{"compound": "BaAgBiS3", "space_group": "P21/m", "method": "SCAN", "remark": "doubtful: it includes the strain energy of another functional's geometry", "ΔH_f [eV per atom]": -1.0}
{"compound": "La₃PdNi₂", "space_group": "P4/mmm", "method": "LDA (VWN)", "calculated band gap E_g [eV]": 0.0}
{"compound": "Cs₂IrCl₂Br₄", "space_group": "I4/mmm", "method": "DFT (r2SCAN)", "volume [Å³ per atom]": 33}
{"compound": "Ga₂Al₄As₃N₃", "space_group": "P3m1", "method": "DFT (PBEsol)", "reflectivity at 589 nm [%]": 26.46, "refractive index at 589 nm": 3.076, "extinction coefficient at 589 nm": 0.341, "refractive index at 193 nm": 1.596, "extinction coefficient at 193 nm": 2.436}
{"compound": "GeSi₂", "space_group": "Cmcm", "method": "DFT (PBEsol)", "ΔH_f [eV per atom]": 0.4}
{"compound": "C₄H₃BrN₂", "space_group": "P2₁/c", "system": "external pressure of 2 GPa", "method": "MS-B86bl", "electron effective mass m* [m0]": 3.36}
{"compound": "ordered Mg₀.₅Zn₀.₅MoN₂", "space_group": "P3̄m1", "system": "under uniaxial strain of -3.6% in the [0001] direction, other dimensions fixed", "method": "DFT (r2SCAN)", "hole effective mass m_h* harmonically averaged over directions [m0]": 0.620, "E_strained − E_unstrained [meV/atom]": 26.67, "uniaxial stress (tension positive) [GPa]": -24.66}
{"compound": "SrPbMgH6", "space_group": "P3m1", "method": "hybrid DFT (HSE06)", "onset energy of strong light absorption (abs. coeff. 10/μm) [eV]": 3.626, "reflectivity at 589 nm [%]": 19.80, "refractive index at 589 nm": 2.603, "extinction coefficient at 589 nm": 0.000, "refractive index at 193 nm": 1.566, "extinction coefficient at 193 nm": 1.752}
{"compound": "NiAuIn", "space_group": "Imma", "system": "under uniaxial strain of -0.8% in the [010] direction", "method": "DFT (r2SCAN)", "longest Au bond length in the first coordination shell [Å]": 3.296, "average strain perpendicular to the loading direction [%]": 0.282}
{"compound": "ordered Mg₂Cd₀.₅Hg₀.₅BeSe₄", "space_group": "Pm", "method": "DFT (r2SCAN)", "hole effective mass m_h* harmonically averaged over directions [m0]": 0.432}
{"compound": "chalcopyrite CuBSe2", "space_group": "I-42d", "system": "at 3 GPa", "method": "hybrid DFT (HSE06)", "electron effective mass m* [m0]": 0.38}
{"compound": "MnSiN2", "space_group": "R-3m", "system": "on the lattice of MnCN2", "method": "DFT (PBEsol)", "net spin moment [Bohr magnetons per atom]": 0.0}